CaY₂S₄ (calcium yttrium sulfide) in P2/m, (110) surface plane / r2SCAN+rVV10 / surface energy γ 0.8 J/m2
antifluorite rubidium oxide (331) / r2SCAN / surface energy γ 0.3 J/m2
Li4Pm2TlIn in P4/mmm, (001) surface / r2SCAN+rVV10 / surface energy γ 1.0 J/m2
Sr₇Sc₆ZrO₁₈ (strontium scandium zirconium oxide) in R3̄, (112̄0) surface plane / r2SCAN / surface energy γ 1.1 J/m2
bismuth indate (100) in P1̄ / r2SCAN / surface energy γ 0.8 J/m2
Y₄N₂SeS₂ (312̄) in C2/m / r2SCAN / surface energy γ 0.7 J/m2
chalcopyrite CdSnAs2 in I-42d, (100) surface / r2SCAN+rVV10 / surface energy γ 0.7 J/m2
SnTeSe (101̄) in P2₁/m / r2SCAN+rVV10 / surface energy γ 0.2 J/m2
intermetallic YFe₃Co₂ (112̄1) in P6/mmm / r2SCAN / surface energy γ 2.0 J/m2
ordered InTe₀.₅Se₀.₅ (101̄5) in P6̄m2 / r2SCAN+rVV10 / surface energy γ 0.5 J/m2
Pd₄P (palladium phosphide) in Pm, (001) surface plane / r2SCAN / surface energy γ 1.4 J/m2
Fe3CrO6 in Ia-3, (110) surface / r2SCAN+U / surface energy γ 1.4 J/m2
Ag₃BiFe₄O₁₂ (silver bismuth iron oxide) in Im3̄, (110) surface plane / r2SCAN (remark: may be polar) / surface energy γ 1.0 J/m2
CuCoSe₂ (copper cobalt selenide) in Cm, (201) surface plane / r2SCAN / surface energy γ 0.5 J/m2
MgCrS₂ (magnesium chromium sulfide) in C2/c, (112̄) surface plane / r2SCAN / surface energy γ 0.6 J/m2
BaSrRuNbO₆ (112̄0) in P6₃/mmc / r2SCAN / surface energy γ 1.3 J/m2
Ti2VGa in Fm-3m, (210) surface / r2SCAN / surface energy γ 2.0 J/m2
Ti3Mo13 in Amm2, (101) surface / r2SCAN / surface energy γ 3.1 J/m2
RbInO₂ (rubidium indium oxide) in I4̄2d, (110) surface plane / r2SCAN+rVV10 / surface energy γ 1.1 J/m2
Pt2MoO7 in C2, (100) surface / r2SCAN / surface energy γ 0.6 J/m2
LiBaSr₂Sc₂GaAs₂O₅ (100) in I4̄m2 / r2SCAN / surface energy γ 1.1 J/m2
Ba2Sr2MnFeTaWO12 in R3, (01-12) surface / r2SCAN (remark: may be polar) / surface energy γ 1.1 J/m2
sodium ferrite (001) in P4₁2₁2 / r2SCAN / surface energy γ 1.2 J/m2
intermetallic HfPtAl (100) in F4̄3m / r2SCAN / surface energy γ 1.8 J/m2